First-principles data

r2SCAN predicts that Ca2NbWN5 [Cmc21, No. 36] has an occupation n_4d per Nb atom of 3.0, a VBM-referenced center of mass of the occupied Nb 4d partial DOS of -2.97 eV, an occupation n_5d per W atom of 3.5, a VBM-referenced center of mass of the occupied W 5d partial DOS of -4.18 eV, an occupation n_2p per N atom of 4.2 and a VBM-referenced center of mass of the occupied N 2p partial DOS of -2.36 eV. r2SCAN gives YNi3ZnAl [P2/m, No. 10] an imaginary part of the interband dielectric function at 0.5 eV of 80, an imaginary part of the interband dielectric function at 0.75 eV of 38, an imaginary part of the interband dielectric function at 1 eV of 28, an imaginary part of the interband dielectric function at 1.25 eV of 25, an imaginary part of the interband dielectric function at 1.5 eV of 20 and an imaginary part of the interband dielectric function at 2 eV of 15. r2SCAN predicts that Pb4FeSb6S14 [P21/c, No. 14] has a shortest Fe–S bond length of 2.37 Å, a shortest Sb–S bond length of 2.45 Å and a shortest Pb–S bond length of 2.89 Å. r2SCAN predicts that BaLaCu2Si2 [P-3m1, No. 164] has an imaginary part of the interband dielectric function at 0.5 eV of 29, an imaginary part of the interband dielectric function at 0.75 eV of 38, an imaginary part of the interband dielectric function at 1 eV of 30, an imaginary part of the interband dielectric function at 1.25 eV of 22, an imaginary part of the interband dielectric function at 1.5 eV of 14 and an imaginary part of the interband dielectric function at 2 eV of 7.8.